An antimony-on-zirconium substitution (6-fold site) in hexagonal zirconium(II) oxide (11.1% Sb doping) was studied in DFT (PBEsol), where its D(E) averaged from about 0.4 eV below to about 0.4 eV above EF equals 0.182 states/eV per atom.
Mg substituting for Sc in ScIr3B2 [P6/mmm] (25% Mg) was studied in DFT (PBEsol) (remark: doubtful: the cells may differ in a second way, such as a distortion that only some of them made, so their differences needn't come from the stated change), where its D(E) averaged from about 0.4 eV below to about 0.4 eV above EF equals 0.329 states/eV per atom.
Within r2SCAN meta-GGA, Zn substituting for Pt (next to 2 In and 10 Pt) in Pt5In [P-62m] (1 in 30) is found to have a D(E) averaged from about 0.4 eV below to about 0.4 eV above EF of 0.860 states/eV per atom.
A neutral Nb vacancy in NbIrCo2 [P4/mmm] (32-atom cell) was studied in DFT (PBEsol), where its D(E) averaged from about 0.4 eV below to about 0.4 eV above EF equals 1.089 states/eV per atom.
A manganese-on-chromium substitution (site 1 of 3) in Cr3HfTi2N6 [P3m1] (1 out of 12) was studied in HSE06 hybrid DFT (remark: doubtful: the cell isn't fully relaxed), where its D(E) averaged from about 0.4 eV below to about 0.4 eV above EF equals 0.174 states/eV per atom, its spin polarisation of the electronic states near the Fermi level equals -11.51 %, its total magnetization of the cell equals 33.44 Bohr magnetons and its maximum spin magnetic moment on a single atom equals 4.184 Bohr magnetons.
Within HSE06 hybrid DFT, BaPtSi3 [I4mm] is found to have a D(E) averaged from about 0.4 eV below to about 0.4 eV above EF of 0.281 states/eV per atom.
A neutral copper vacancy (site 2 of 3) in eta2-AlCu (30-atom simulation cell) was studied in DFT (PBEsol), where its D(E) averaged from about 0.4 eV below to about 0.4 eV above EF equals 0.211 states/eV per atom.
A neutral magnesium-on-germanium antisite defect in BaMg4GeSi2 [P4/mmm] (32-atom simulation cell) was studied in DFT-LDA, where its D(E) averaged from about 0.4 eV below to about 0.4 eV above EF equals 0.246 states/eV per atom.